Relaxed structures from a DFT study of the reaction SiHCl2* → SiHCl* + Cl* (decomposition of an adsorbed fragment; the group's Cl moves to a surface Si atom that is three or more bonds from its site, and its Si atom bonds to a surface Si atom that is two bonds from its site) at the two atoms of one dimer (Si-SiHCl2 and Si-H) on otherwise clean Si0.5Ge0.5(001)-2×1, strained to the lattice of Si (−2.0%)

They can include metastable forms and reference structures, such as a clean host or a free molecule. Learned potentials proposed many of the starting structures, and made any amorphous part.

A slab (Cl2Ge55H34Si58), relaxed in r2SCAN+rVV10 with the first 64 atoms held:
149
Lattice="15.3748 0 0 0 15.3748 0 0 0 25" pbc="T T F"
H 1.922 0.803 6.033
H 5.766 0.766 6
H 9.609 0.803 6.033
H 13.453 0.766 6
H 1.922 3.04 6.033
H 9.609 3.04 6.033
H 5.766 3.078 6
H 13.453 3.078 6
H 1.922 4.647 6.033
H 5.766 4.647 6.033
H 9.609 4.61 6
H 13.453 4.61 6
H 1.922 6.884 6.033
H 5.766 6.884 6.033
H 9.609 6.921 6
H 13.453 6.921 6
H 1.922 8.453 6
H 5.766 8.453 6
H 9.609 8.453 6
H 13.453 8.491 6.033
H 13.453 10.728 6.033
H 1.922 10.765 6
H 5.766 10.765 6
H 9.609 10.765 6
H 1.922 12.335 6.033
H 5.766 12.335 6.033
H 9.609 12.297 6
H 13.453 12.335 6.033
H 1.922 14.571 6.033
H 5.766 14.571 6.033
H 9.609 14.609 6
H 13.453 14.571 6.033
Si 1.922 1.922 7.018
Ge 5.766 1.922 7.018
Si 9.609 1.922 7.018
Ge 13.453 1.922 7.018
Si 1.922 5.766 7.018
Si 5.766 5.766 7.018
Ge 9.609 5.766 7.018
Ge 13.453 5.766 7.018
Ge 1.922 9.609 7.018
Ge 5.766 9.609 7.018
Ge 9.609 9.609 7.018
Si 13.453 9.609 7.018
Si 1.922 13.453 7.018
Si 5.766 13.453 7.018
Ge 9.609 13.453 7.018
Si 13.453 13.453 7.018
Si 0 1.922 8.424
Ge 3.844 1.922 8.424
Si 7.687 1.922 8.424
Ge 11.531 1.922 8.424
Ge 0 5.766 8.424
Si 3.844 5.766 8.424
Ge 7.687 5.766 8.424
Ge 11.531 5.766 8.424
Ge 0 9.609 8.424
Si 3.844 9.609 8.424
Si 7.687 9.609 8.424
Si 11.531 9.609 8.424
Ge 0 13.453 8.424
Ge 3.844 13.453 8.424
Si 7.687 13.453 8.424
Si 11.531 13.453 8.424
Si 7.685 0.001 9.785
Si 15.332 0.029 9.813
Ge 7.653 3.816 9.843
Si 11.586 3.842 9.825
Ge 15.302 3.813 9.837
Si 3.861 3.869 9.793
Ge 3.86 7.69 9.806
Ge 7.689 7.716 9.836
Si 15.371 7.687 9.827
Ge 3.85 11.504 9.842
Si 7.68 11.528 9.782
Si 11.543 11.531 9.771
Si 15.349 11.531 9.815
Ge 3.862 0.001 9.864
Ge 11.572 7.717 9.851
Ge 11.56 15.34 9.874
Si 1.879 0.035 11.122
Ge 1.932 3.82 11.148
Si 1.914 7.724 11.126
Si 1.875 11.514 11.135
Si 9.612 11.525 11.085
Ge 9.652 3.8 11.166
Si 9.621 7.722 11.169
Si 9.565 15.346 11.164
Ge 5.819 -0.001 11.311
Ge 5.712 3.84 11.324
Si 13.419 3.822 11.307
Ge 5.769 7.706 11.321
Ge 13.514 7.703 11.342
Ge 5.804 11.537 11.307
Ge 13.442 11.533 11.263
Si 13.492 15.371 11.315
Si 1.927 1.889 12.51
Si 9.598 1.866 12.53
Ge 1.921 5.806 12.521
Ge 9.68 5.785 12.518
Si 1.906 9.617 12.475
Si 9.653 9.644 12.459
Si 9.585 13.406 12.468
Ge 1.902 13.474 12.481
Si 13.437 1.914 12.694
Si 13.489 13.46 12.708
Ge 5.716 1.918 12.822
Ge 13.492 5.722 12.797
Ge 5.753 5.779 12.802
Ge 5.748 9.623 12.816
Si 13.483 9.64 12.751
Ge 5.783 13.453 12.824
Ge 0.049 2.044 14.029
Si 7.844 9.631 13.989
Si 0.101 9.707 14.007
Ge 11.457 9.69 14.031
Si 0.051 13.278 14.043
Ge 11.466 13.308 13.99
Si 3.677 1.772 14.074
Ge 7.787 1.775 14.128
Ge 11.471 2.061 14.071
Si 0.115 5.636 14.125
Ge 7.804 5.833 14.107
Si 3.676 9.505 14.051
Si 7.834 13.543 14.084
Si 3.726 13.62 14.081
Ge 11.464 5.703 14.163
Ge 3.751 5.945 14.184
Si 0.956 7.691 14.806
Ge 2.819 11.57 14.844
Ge 2.823 3.834 14.913
Si 8.771 11.574 14.855
Ge 0.909 15.318 14.901
Ge 10.558 15.356 14.871
Ge 8.777 3.812 15.009
Si 10.918 7.735 15.281
Si 8.528 7.787 15.261
Si 0.522 11.491 15.527
Si 0.528 3.836 15.608
Si 3.156 7.797 15.614
Si 8.275 15.299 15.617
Ge 3.286 0.001 15.725
Si 11.08 3.843 15.67
Ge 11.053 11.524 15.702
H 11.4 7.811 16.691
H 6.134 7.864 17.445
Si 7.613 7.872 17.39
Cl 8.244 9.607 18.301
Cl 8.277 6.241 18.451

A slab (Cl2Ge55H34Si58), relaxed in r2SCAN+rVV10 with the first 64 atoms held:
149
Lattice="15.3748 0 0 0 15.3748 0 0 0 25" pbc="T T F"
H 1.922 0.803 6.033
H 5.766 0.766 6
H 9.609 0.803 6.033
H 13.453 0.766 6
H 1.922 3.04 6.033
H 9.609 3.04 6.033
H 5.766 3.078 6
H 13.453 3.078 6
H 1.922 4.647 6.033
H 5.766 4.647 6.033
H 9.609 4.61 6
H 13.453 4.61 6
H 1.922 6.884 6.033
H 5.766 6.884 6.033
H 9.609 6.921 6
H 13.453 6.921 6
H 1.922 8.453 6
H 5.766 8.453 6
H 9.609 8.453 6
H 13.453 8.491 6.033
H 13.453 10.728 6.033
H 1.922 10.765 6
H 5.766 10.765 6
H 9.609 10.765 6
H 1.922 12.335 6.033
H 5.766 12.335 6.033
H 9.609 12.297 6
H 13.453 12.335 6.033
H 1.922 14.571 6.033
H 5.766 14.571 6.033
H 9.609 14.609 6
H 13.453 14.571 6.033
Si 1.922 1.922 7.018
Ge 5.766 1.922 7.018
Si 9.609 1.922 7.018
Ge 13.453 1.922 7.018
Si 1.922 5.766 7.018
Si 5.766 5.766 7.018
Ge 9.609 5.766 7.018
Ge 13.453 5.766 7.018
Ge 1.922 9.609 7.018
Ge 5.766 9.609 7.018
Ge 9.609 9.609 7.018
Si 13.453 9.609 7.018
Si 1.922 13.453 7.018
Si 5.766 13.453 7.018
Ge 9.609 13.453 7.018
Si 13.453 13.453 7.018
Si 0 1.922 8.424
Ge 3.844 1.922 8.424
Si 7.687 1.922 8.424
Ge 11.531 1.922 8.424
Ge 0 5.766 8.424
Si 3.844 5.766 8.424
Ge 7.687 5.766 8.424
Ge 11.531 5.766 8.424
Ge 0 9.609 8.424
Si 3.844 9.609 8.424
Si 7.687 9.609 8.424
Si 11.531 9.609 8.424
Ge 0 13.453 8.424
Ge 3.844 13.453 8.424
Si 7.687 13.453 8.424
Si 11.531 13.453 8.424
Si 7.674 0.002 9.783
Si 15.322 0.027 9.812
Ge 7.656 3.817 9.836
Si 11.585 3.842 9.833
Ge 15.324 3.814 9.845
Si 3.888 3.869 9.787
Ge 3.842 7.686 9.824
Ge 11.555 7.72 9.84
Si 15.358 7.688 9.819
Ge 3.865 11.503 9.828
Si 7.699 11.527 9.772
Si 11.557 11.533 9.781
Si 15.354 11.535 9.821
Ge 3.833 -0.001 9.874
Ge 7.674 7.711 9.852
Ge 11.559 15.343 9.859
Ge 1.972 3.811 11.142
Si 1.879 7.713 11.141
Si 1.898 11.508 11.119
Si 9.621 11.526 11.09
Si 9.565 15.355 11.142
Si 1.849 0.025 11.151
Ge 9.641 3.793 11.173
Si 9.62 7.714 11.176
Ge 5.799 0.003 11.308
Si 13.478 0.002 11.302
Si 13.429 3.823 11.306
Ge 5.732 3.853 11.323
Ge 13.49 7.727 11.313
Ge 5.825 11.514 11.275
Ge 13.456 11.558 11.29
Ge 5.75 7.684 11.354
Si 9.644 13.429 12.447
Si 1.925 1.894 12.524
Si 9.602 1.853 12.535
Ge 1.924 5.784 12.532
Ge 9.603 5.776 12.536
Si 1.908 9.625 12.466
Si 9.653 9.64 12.467
Ge 1.899 13.441 12.497
Si 13.44 1.921 12.683
Si 13.465 13.492 12.735
Ge 5.724 1.917 12.81
Ge 13.511 5.748 12.755
Ge 5.749 9.627 12.813
Si 13.487 9.645 12.75
Ge 5.757 13.432 12.775
Ge 5.78 5.762 12.85
Ge 0.041 1.872 14.036
Si 0.106 9.552 14
Si 7.84 9.622 14.004
Si 3.673 9.701 14.037
Ge 11.461 9.696 14.038
Si 7.813 13.442 14.015
Ge 11.431 13.488 14.033
Ge 11.474 1.823 14.056
Si 3.691 2.001 14.082
Ge 7.778 2.015 14.146
Ge 11.503 5.818 14.128
Si 0.102 5.924 14.12
Si 3.735 13.272 14.083
Si 0.037 13.577 14.074
Ge 3.759 5.637 14.214
Ge 7.829 5.702 14.189
Si 8.792 0.003 14.839
Si 0.954 3.898 14.844
Si 2.8 7.695 14.824
Si 8.864 11.547 14.83
Si 0.947 11.574 14.783
Si 10.536 3.822 14.883
Ge 2.858 15.314 14.884
Si 8.467 7.75 15.268
Si 10.853 7.775 15.306
Si 0.57 7.776 15.528
Ge 0.478 0.004 15.688
Ge 3.222 11.481 15.668
Ge 11.117 11.585 15.656
Ge 11.054 15.333 15.69
Ge 3.211 3.751 15.753
Ge 8.289 3.83 15.806
H 11.383 7.801 16.699
Cl 5.517 7.522 17.246
Si 7.538 7.942 17.388
H 7.638 9.282 18.009
Cl 8.396 6.596 18.678

A slab (Cl2Ge55H34Si58), relaxed in r2SCAN+rVV10 with the first 64 atoms held:
149
Lattice="15.3748 0 0 0 15.3748 0 0 0 25" pbc="T T F"
H 1.922 0.803 6.033
H 5.766 0.766 6
H 9.609 0.803 6.033
H 13.453 0.766 6
H 1.922 3.04 6.033
H 9.609 3.04 6.033
H 5.766 3.078 6
H 13.453 3.078 6
H 1.922 4.647 6.033
H 5.766 4.647 6.033
H 9.609 4.61 6
H 13.453 4.61 6
H 1.922 6.884 6.033
H 5.766 6.884 6.033
H 9.609 6.921 6
H 13.453 6.921 6
H 1.922 8.453 6
H 5.766 8.453 6
H 9.609 8.453 6
H 13.453 8.491 6.033
H 13.453 10.728 6.033
H 1.922 10.765 6
H 5.766 10.765 6
H 9.609 10.765 6
H 1.922 12.335 6.033
H 5.766 12.335 6.033
H 9.609 12.297 6
H 13.453 12.335 6.033
H 1.922 14.571 6.033
H 5.766 14.571 6.033
H 9.609 14.609 6
H 13.453 14.571 6.033
Si 1.922 1.922 7.018
Ge 5.766 1.922 7.018
Si 9.609 1.922 7.018
Ge 13.453 1.922 7.018
Si 1.922 5.766 7.018
Si 5.766 5.766 7.018
Ge 9.609 5.766 7.018
Ge 13.453 5.766 7.018
Ge 1.922 9.609 7.018
Ge 5.766 9.609 7.018
Ge 9.609 9.609 7.018
Si 13.453 9.609 7.018
Si 1.922 13.453 7.018
Si 5.766 13.453 7.018
Ge 9.609 13.453 7.018
Si 13.453 13.453 7.018
Si 0 1.922 8.424
Ge 3.844 1.922 8.424
Si 7.687 1.922 8.424
Ge 11.531 1.922 8.424
Ge 0 5.766 8.424
Si 3.844 5.766 8.424
Ge 7.687 5.766 8.424
Ge 11.531 5.766 8.424
Ge 0 9.609 8.424
Si 3.844 9.609 8.424
Si 7.687 9.609 8.424
Si 11.531 9.609 8.424
Ge 0 13.453 8.424
Ge 3.844 13.453 8.424
Si 7.687 13.453 8.424
Si 11.531 13.453 8.424
Si 7.678 0.001 9.786
Si 15.331 0.029 9.809
Ge 7.651 3.818 9.834
Si 11.582 3.843 9.832
Ge 15.32 3.815 9.847
Si 3.881 3.869 9.783
Ge 3.849 7.687 9.827
Ge 11.555 7.717 9.836
Si 15.363 7.687 9.816
Ge 3.869 11.502 9.831
Si 7.691 11.529 9.778
Si 11.546 11.533 9.782
Si 15.358 11.535 9.822
Ge 7.671 7.71 9.851
Ge 11.566 15.345 9.854
Ge 3.844 15.372 9.877
Si 1.857 0.026 11.148
Ge 1.968 3.811 11.142
Si 1.882 7.714 11.139
Si 1.901 11.509 11.122
Si 9.615 11.528 11.1
Si 9.578 15.357 11.137
Ge 9.637 3.796 11.169
Si 9.623 7.711 11.17
Si 13.485 0.012 11.294
Si 13.422 3.825 11.308
Ge 5.723 3.852 11.316
Ge 13.493 7.716 11.302
Ge 5.818 11.512 11.292
Ge 13.448 11.558 11.281
Ge 5.807 15.363 11.319
Ge 5.753 7.694 11.365
Si 1.92 1.894 12.524
Si 9.594 1.855 12.525
Ge 1.917 5.785 12.53
Ge 9.592 5.776 12.535
Si 1.906 9.624 12.467
Si 9.571 9.631 12.462
Ge 1.903 13.446 12.497
Si 9.582 13.439 12.454
Si 13.436 1.923 12.687
Si 13.505 9.639 12.726
Si 13.489 13.495 12.716
Ge 5.713 1.918 12.799
Ge 13.504 5.75 12.764
Ge 5.772 5.758 12.843
Ge 5.769 9.625 12.842
Ge 5.783 13.427 12.806
Ge 11.459 1.836 14.047
Ge 0.038 1.871 14.037
Si 0.106 9.546 14.005
Ge 11.464 9.573 13.974
Si 3.675 9.698 14.033
Ge 11.456 13.643 13.999
Si 3.687 1.999 14.08
Ge 7.767 2.009 14.126
Ge 11.487 5.818 14.134
Si 0.099 5.921 14.122
Si 7.85 9.713 14.055
Si 3.742 13.268 14.083
Si 7.834 13.323 14.052
Si 0.043 13.58 14.076
Ge 3.754 5.635 14.211
Ge 7.814 5.698 14.186
Si 0.949 3.895 14.847
Si 2.798 7.695 14.822
Si 0.942 11.571 14.781
Si 8.692 15.338 14.828
Si 10.512 3.824 14.886
Ge 10.509 11.6 14.864
Ge 2.861 15.309 14.882
Si 10.771 7.746 15.328
Si 8.386 7.768 15.262
Si 0.566 7.77 15.534
Si 8.229 11.529 15.557
Ge 0.479 0.006 15.691
Ge 10.972 0.018 15.709
Ge 3.214 11.477 15.664
Ge 3.207 3.749 15.75
Ge 8.265 3.818 15.801
H 11.348 7.819 16.699
Cl 5.501 7.329 17.279
Si 7.507 7.825 17.416
H 7.567 9.114 18.135
Cl 8.445 6.43 18.602

A slab (Cl2Ge55H34Si58), relaxed in r2SCAN+rVV10 with the first 64 atoms held:
149
Lattice="15.3748 0 0 0 15.3748 0 0 0 25" pbc="T T F"
H 1.922 0.803 6.033
H 5.766 0.766 6
H 9.609 0.803 6.033
H 13.453 0.766 6
H 1.922 3.04 6.033
H 9.609 3.04 6.033
H 5.766 3.078 6
H 13.453 3.078 6
H 1.922 4.647 6.033
H 5.766 4.647 6.033
H 9.609 4.61 6
H 13.453 4.61 6
H 1.922 6.884 6.033
H 5.766 6.884 6.033
H 9.609 6.922 6
H 13.453 6.922 6
H 1.922 8.453 6
H 5.766 8.453 6
H 9.609 8.453 6
H 13.453 8.491 6.033
H 13.453 10.728 6.033
H 1.922 10.765 6
H 5.766 10.765 6
H 9.609 10.765 6
H 1.922 12.335 6.033
H 5.766 12.335 6.033
H 9.609 12.297 6
H 13.453 12.335 6.033
H 1.922 14.571 6.033
H 5.766 14.571 6.033
H 9.609 14.609 6
H 13.453 14.571 6.033
Si 1.922 1.922 7.018
Ge 5.766 1.922 7.018
Si 9.609 1.922 7.018
Ge 13.453 1.922 7.018
Si 1.922 5.766 7.018
Si 5.766 5.766 7.018
Ge 9.609 5.766 7.018
Ge 13.453 5.766 7.018
Ge 1.922 9.609 7.018
Ge 5.766 9.609 7.018
Ge 9.609 9.609 7.018
Si 13.453 9.609 7.018
Si 1.922 13.453 7.018
Si 5.766 13.453 7.018
Ge 9.609 13.453 7.018
Si 13.453 13.453 7.018
Si 0 1.922 8.424
Ge 3.844 1.922 8.424
Si 7.687 1.922 8.424
Ge 11.531 1.922 8.424
Ge 0 5.766 8.424
Si 3.844 5.766 8.424
Ge 7.687 5.766 8.424
Ge 11.531 5.766 8.424
Ge 0 9.609 8.424
Si 3.844 9.609 8.424
Si 7.687 9.609 8.424
Si 11.531 9.609 8.424
Ge 0 13.453 8.424
Ge 3.844 13.453 8.424
Si 7.687 13.453 8.424
Si 11.531 13.453 8.424
Si 7.678 0.001 9.786
Si 15.331 0.029 9.809
Ge 7.654 3.817 9.833
Si 11.586 3.842 9.829
Ge 15.322 3.816 9.849
Si 3.883 3.869 9.782
Ge 3.849 7.688 9.828
Ge 11.555 7.719 9.835
Si 15.363 7.687 9.818
Ge 3.868 11.502 9.831
Si 7.691 11.528 9.78
Si 11.54 11.532 9.785
Si 15.354 11.535 9.824
Ge 7.669 7.71 9.851
Ge 11.566 15.346 9.854
Ge 3.845 15.372 9.877
Si 1.857 0.027 11.148
Ge 1.972 3.815 11.145
Si 1.883 7.717 11.141
Si 1.899 11.512 11.121
Si 9.61 11.526 11.109
Si 9.578 15.362 11.136
Ge 9.643 3.792 11.162
Si 9.623 7.717 11.167
Si 13.486 0.012 11.294
Ge 5.724 3.847 11.312
Si 13.424 3.825 11.309
Ge 13.492 7.716 11.304
Ge 5.817 11.512 11.293
Ge 13.443 11.556 11.283
Ge 5.808 15.362 11.32
Ge 5.752 7.695 11.366
Si 1.922 1.895 12.523
Si 9.595 1.858 12.526
Ge 1.921 5.79 12.537
Ge 9.607 5.776 12.515
Si 1.902 9.627 12.468
Si 9.56 9.627 12.476
Ge 1.903 13.447 12.498
Si 9.584 13.445 12.453
Si 13.435 1.923 12.687
Si 13.495 9.637 12.731
Si 13.488 13.495 12.716
Ge 5.717 1.916 12.799
Ge 13.501 5.749 12.765
Ge 5.775 5.753 12.834
Ge 5.767 9.627 12.845
Ge 5.784 13.427 12.808
Ge 11.46 1.833 14.048
Ge 0.038 1.869 14.036
Si 0.1 9.551 14.003
Ge 11.454 9.565 13.985
Si 3.672 9.7 14.034
Ge 11.457 13.645 13.999
Si 3.689 1.992 14.078
Ge 7.769 2.006 14.129
Ge 11.482 5.821 14.134
Si 0.097 5.917 14.123
Si 7.839 9.706 14.075
Si 3.742 13.265 14.084
Si 7.837 13.325 14.051
Si 0.042 13.581 14.075
Ge 3.766 5.631 14.222
Ge 7.829 5.695 14.152
Si 0.951 3.893 14.847
Si 2.803 7.693 14.82
Si 0.94 11.573 14.784
Si 8.695 15.335 14.834
Si 10.515 3.823 14.884
Ge 10.506 11.601 14.858
Ge 2.86 15.305 14.884
Si 10.754 7.738 15.341
Si 8.365 7.75 15.272
Si 0.573 7.771 15.52
Si 8.235 11.536 15.555
Ge 0.478 0.006 15.692
Ge 10.976 0.016 15.714
Ge 3.208 3.739 15.75
Ge 3.211 11.478 15.667
Ge 8.268 3.828 15.789
H 11.337 7.807 16.709
H 6.196 6.61 17.303
Si 7.387 7.492 17.378
Cl 6.744 9.25 18.222
Cl 8.724 6.583 18.651

A slab (Cl2Ge55H34Si58), relaxed in r2SCAN+rVV10 with the first 64 atoms held:
149
Lattice="15.3748 0 0 0 15.3748 0 0 0 25" pbc="T T F"
H 1.922 0.803 6.033
H 5.766 0.766 6
H 9.609 0.803 6.033
H 13.453 0.766 6
H 1.922 3.04 6.033
H 9.609 3.04 6.033
H 5.766 3.078 6
H 13.453 3.078 6
H 1.922 4.647 6.033
H 5.766 4.647 6.033
H 9.609 4.61 6
H 13.453 4.61 6
H 1.922 6.884 6.033
H 5.766 6.884 6.033
H 9.609 6.922 6
H 13.453 6.922 6
H 1.922 8.453 6
H 5.766 8.453 6
H 9.609 8.453 6
H 13.453 8.491 6.033
H 13.453 10.728 6.033
H 1.922 10.765 6
H 5.766 10.765 6
H 9.609 10.765 6
H 1.922 12.335 6.033
H 5.766 12.335 6.033
H 9.609 12.297 6
H 13.453 12.335 6.033
H 1.922 14.571 6.033
H 5.766 14.571 6.033
H 9.609 14.609 6
H 13.453 14.571 6.033
Si 1.922 1.922 7.018
Ge 5.766 1.922 7.018
Si 9.609 1.922 7.018
Ge 13.453 1.922 7.018
Si 1.922 5.766 7.018
Si 5.766 5.766 7.018
Ge 9.609 5.766 7.018
Ge 13.453 5.766 7.018
Ge 1.922 9.609 7.018
Ge 5.766 9.609 7.018
Ge 9.609 9.609 7.018
Si 13.453 9.609 7.018
Si 1.922 13.453 7.018
Si 5.766 13.453 7.018
Ge 9.609 13.453 7.018
Si 13.453 13.453 7.018
Si 0 1.922 8.424
Ge 3.844 1.922 8.424
Si 7.687 1.922 8.424
Ge 11.531 1.922 8.424
Ge 0 5.766 8.424
Si 3.844 5.766 8.424
Ge 7.687 5.766 8.424
Ge 11.531 5.766 8.424
Ge 0 9.609 8.424
Si 3.844 9.609 8.424
Si 7.687 9.609 8.424
Si 11.531 9.609 8.424
Ge 0 13.453 8.424
Ge 3.844 13.453 8.424
Si 7.687 13.453 8.424
Si 11.531 13.453 8.424
Si 7.677 0.001 9.786
Si 15.331 0.028 9.809
Ge 7.652 3.817 9.833
Si 11.584 3.842 9.831
Ge 15.323 3.816 9.848
Si 3.881 3.869 9.783
Ge 3.849 7.688 9.827
Ge 11.555 7.718 9.836
Si 15.364 7.687 9.817
Ge 3.869 11.502 9.832
Si 7.69 11.528 9.78
Si 11.543 11.533 9.784
Si 15.356 11.535 9.823
Ge 7.67 7.711 9.852
Ge 11.565 15.346 9.855
Ge 3.845 15.373 9.878
Si 1.857 0.027 11.147
Ge 1.971 3.815 11.146
Si 1.882 7.717 11.14
Si 1.899 11.512 11.121
Si 9.614 11.529 11.104
Si 9.577 15.36 11.138
Ge 9.64 3.796 11.165
Si 9.623 7.717 11.169
Si 13.485 0.01 11.294
Ge 5.723 3.848 11.313
Si 13.424 3.823 11.307
Ge 13.493 7.717 11.302
Ge 5.818 11.51 11.295
Ge 13.445 11.556 11.283
Ge 5.808 15.362 11.321
Ge 5.753 7.697 11.365
Si 1.922 1.895 12.523
Si 9.593 1.859 12.524
Ge 1.922 5.791 12.536
Ge 9.597 5.778 12.524
Si 1.906 9.627 12.467
Si 9.569 9.632 12.47
Ge 1.901 13.447 12.497
Si 9.581 13.442 12.456
Si 13.437 1.921 12.685
Si 13.502 9.637 12.731
Si 13.486 13.493 12.717
Ge 5.716 1.917 12.801
Ge 13.508 5.749 12.761
Ge 5.771 5.755 12.834
Ge 5.77 9.624 12.849
Ge 5.782 13.426 12.807
Ge 11.461 1.827 14.045
Ge 0.039 1.869 14.036
Si 0.106 9.546 14.004
Ge 11.46 9.569 13.984
Si 3.673 9.7 14.032
Ge 11.453 13.635 14.001
Si 3.688 1.996 14.079
Ge 7.769 2.002 14.13
Ge 11.489 5.816 14.125
Si 0.1 5.922 14.124
Si 7.85 9.708 14.066
Si 3.74 13.267 14.083
Si 7.833 13.318 14.054
Si 0.041 13.58 14.075
Ge 3.761 5.638 14.218
Ge 7.816 5.694 14.166
Si 0.951 3.895 14.844
Si 2.803 7.697 14.828
Si 0.942 11.572 14.779
Si 8.693 15.329 14.834
Si 10.521 3.82 14.874
Ge 10.498 11.596 14.872
Ge 2.861 15.307 14.883
Si 10.768 7.732 15.331
Si 8.383 7.752 15.261
Si 0.569 7.771 15.534
Si 8.218 11.528 15.566
Ge 0.478 0.005 15.691
Ge 10.974 0.012 15.71
Ge 3.207 3.745 15.749
Ge 3.211 11.477 15.664
Ge 8.277 3.823 15.787
H 11.345 7.796 16.702
Cl 5.529 8.574 17.198
Si 7.444 7.812 17.392
H 7.299 6.496 18.051
Cl 8.506 9.013 18.675

A slab (Cl2Ge55H34Si58), relaxed in r2SCAN+rVV10 with the first 64 atoms held:
149
Lattice="15.3748 0 0 0 15.3748 0 0 0 25" pbc="T T F"
H 1.922 0.803 6.033
H 5.766 0.766 6
H 9.609 0.803 6.033
H 13.453 0.766 6
H 1.922 3.04 6.033
H 9.609 3.04 6.033
H 5.766 3.078 6
H 13.453 3.078 6
H 1.922 4.647 6.033
H 5.766 4.647 6.033
H 9.609 4.61 6
H 13.453 4.61 6
H 1.922 6.884 6.033
H 5.766 6.884 6.033
H 9.609 6.922 6
H 13.453 6.922 6
H 1.922 8.453 6
H 5.766 8.453 6
H 9.609 8.453 6
H 13.453 8.491 6.033
H 13.453 10.728 6.033
H 1.922 10.765 6
H 5.766 10.765 6
H 9.609 10.765 6
H 1.922 12.335 6.033
H 5.766 12.335 6.033
H 9.609 12.297 6
H 13.453 12.335 6.033
H 1.922 14.571 6.033
H 5.766 14.571 6.033
H 9.609 14.609 6
H 13.453 14.571 6.033
Si 1.922 1.922 7.018
Ge 5.766 1.922 7.018
Si 9.609 1.922 7.018
Ge 13.453 1.922 7.018
Si 1.922 5.766 7.018
Si 5.766 5.766 7.018
Ge 9.609 5.766 7.018
Ge 13.453 5.766 7.018
Ge 1.922 9.609 7.018
Ge 5.766 9.609 7.018
Ge 9.609 9.609 7.018
Si 13.453 9.609 7.018
Si 1.922 13.453 7.018
Si 5.766 13.453 7.018
Ge 9.609 13.453 7.018
Si 13.453 13.453 7.018
Si 0 1.922 8.424
Ge 3.844 1.922 8.424
Si 7.687 1.922 8.424
Ge 11.531 1.922 8.424
Ge 0 5.766 8.424
Si 3.844 5.766 8.424
Ge 7.687 5.766 8.424
Ge 11.531 5.766 8.424
Ge 0 9.609 8.424
Si 3.844 9.609 8.424
Si 7.687 9.609 8.424
Si 11.531 9.609 8.424
Ge 0 13.453 8.424
Ge 3.844 13.453 8.424
Si 7.687 13.453 8.424
Si 11.531 13.453 8.424
Si 7.667 0 9.792
Si 15.318 0.029 9.815
Ge 7.676 3.816 9.835
Si 11.604 3.845 9.831
Ge 15.329 3.816 9.845
Si 3.893 3.867 9.787
Ge 3.824 7.688 9.818
Ge 7.661 7.714 9.843
Ge 11.546 7.718 9.841
Si 15.344 7.686 9.826
Ge 3.877 11.505 9.833
Si 7.701 11.528 9.771
Si 11.563 11.533 9.778
Si 15.366 11.533 9.816
Ge 11.543 15.342 9.866
Ge 3.833 15.373 9.875
Si 1.848 0.026 11.149
Ge 1.978 3.812 11.144
Si 1.868 7.713 11.145
Si 1.907 11.51 11.119
Si 9.627 11.527 11.082
Ge 9.667 3.801 11.168
Si 9.6 7.723 11.165
Si 9.553 15.346 11.163
Si 13.465 0.008 11.302
Ge 5.748 3.836 11.312
Si 13.443 3.834 11.314
Ge 5.732 7.699 11.333
Ge 13.476 7.714 11.327
Ge 5.837 11.531 11.288
Ge 13.47 11.545 11.277
Ge 5.79 15.366 11.321
Si 1.924 1.894 12.523
Si 9.599 1.866 12.53
Ge 1.918 5.784 12.54
Ge 9.67 5.79 12.519
Si 1.906 9.627 12.468
Si 9.654 9.645 12.452
Ge 1.907 13.444 12.496
Si 9.591 13.407 12.467
Si 13.44 1.924 12.69
Si 13.48 9.642 12.749
Si 13.497 13.484 12.708
Ge 5.721 1.918 12.818
Ge 13.478 5.746 12.793
Ge 5.741 5.763 12.803
Ge 5.745 9.629 12.805
Ge 5.795 13.433 12.818
Ge 0.043 1.875 14.039
Si 0.101 9.554 13.999
Si 7.843 9.632 13.974
Si 3.675 9.707 14.037
Ge 11.453 9.691 14.031
Ge 11.472 13.321 13.987
Ge 7.789 1.772 14.128
Si 3.687 1.996 14.083
Ge 11.474 2.064 14.07
Ge 7.793 5.825 14.11
Si 0.091 5.918 14.125
Si 3.745 13.274 14.082
Si 7.843 13.534 14.084
Si 0.047 13.576 14.074
Ge 3.759 5.633 14.225
Ge 11.453 5.719 14.164
Si 0.956 3.9 14.849
Si 2.801 7.698 14.818
Si 0.949 11.571 14.782
Si 8.778 11.565 14.855
Ge 2.853 15.309 14.884
Ge 10.554 15.363 14.872
Ge 8.782 3.808 15.007
Si 10.899 7.745 15.289
Si 8.509 7.789 15.255
Si 0.575 7.775 15.519
Si 8.269 15.295 15.618
Ge 0.473 0.005 15.691
Si 11.083 3.85 15.663
Ge 3.222 11.487 15.668
Ge 11.061 11.53 15.696
Ge 3.214 3.739 15.758
H 11.38 7.819 16.7
H 6.001 7.949 17.271
Si 7.481 7.982 17.324
Cl 8.005 9.798 18.145
Cl 8.082 6.46 18.563
